Simulation summary

## monoclinic HfO2 (space group P21/c), Sn on Hf's site next to interstitial N, charge +1
DFT-r2SCAN results
remark: such values missed their lab check, which had only other elements
initial-state shift in Hf 4f core-electron binding energy (ΔCEBE) from its perfect-crystal value, for a single atom 2.5 Å from the defect center: 0.17 eV
initial-state shift in Hf 4f core-electron binding energy (ΔCEBE) from its perfect-crystal value, for a single atom 2.9 Å from the defect center: 0.22 eV
initial-state shift in Hf 4f core-electron binding energy (ΔCEBE) from its perfect-crystal value, for a single atom 4.5 Å from the defect center: 0.38 eV

## zircon-type hafnium silicate, P_Si-Y_Hf associate, net charge 0 e
DFT-r2SCAN results
remark: such values missed their lab check, which had only other elements
initial-state shift in Hf 4f core-electron binding energy (ΔCEBE) from its perfect-crystal value, for a single atom 4.5 Å from the defect center: 0.20 eV